When the GaAlAg2As2I2(100) surface (No. 5) (d_slab = 12.3 Å) is calculated with PBEsol+D3 (remark: doubtful: it includes the strain energy of another functional's geometry), the surface energy is 0.59 J/m2.